Simulation summary

Calculations on the reaction O-H* + MoO2Br2 → O-MoOBr2(OH)* on methylated a-SiO2 representing SiOCH, with surface densities of 2.8 nm⁻² for Si-CH3 and 1.4 nm⁻² for OH (1.45 nm² periodic slab model) with ωB97M-V//r²SCAN+rVV10 (remark: r2SCAN+rVV10 missed its lab check on barriers; one patch of a glass that a learned potential made; the slab may have a lower form) yield an energy barrier with respect to the adsorbed state of 1.30 eV and an energy of the transition state with respect to the separated reactants of 0.58 eV.